First-principles data

[HSE06] α-Al2O3 in R-3c, Ga_Al–C_Al, charge +3, spin 1, about C1 symmetry, nucleus: Al with 6 O at 1.83 to 2.00 Å, 3.26 Å from the atom with the most spin (remark: the sign means little, as η is near 1): e²qQ/h of ²⁷Al = -3.04 MHz, electric field gradient asymmetry parameter = 0.94
[DD-PBE0 on HSE06 geometries] wurtzite AlN in P6_3mc, Ga_Al–Ca_Al, charge +1, spin 1, about C1 symmetry, nucleus: Al with 4 N at 1.85 to 1.91 Å, 3.93 Å from the atom with the most spin: e²qQ/h of ²⁷Al = 6.47 MHz, Voronoi spin population of the atom = -0.005 electrons